Calculated properties

r2SCAN meta-GGA predicts that an In atom (neighbours O at 2.03, 2.11, 2.15 and 2.27 Å; H at 1.83 Å; nearest metal Ga at 3.04 Å; 1.83 Å from the defect) at interstitial H (charge -1; as H on metal; nearest metals In at 1.8 Å, In at 2.0 Å, Ga at 2.4 Å, In at 2.9 Å and In at 3.5 Å) in amorphous oxide of In and Ga in the atomic ratio 3:1 (remark: such values missed their lab check, which had only other elements; a learned potential made the glass; usually not the lowest form at this charge; includes a lasting rearrangement of the glass; the sign means little, as η is near 1) has a ¹¹⁵In nuclear quadrupole coupling constant (C_Q) of -287 MHz and an EFG asymmetry parameter η of 0.90.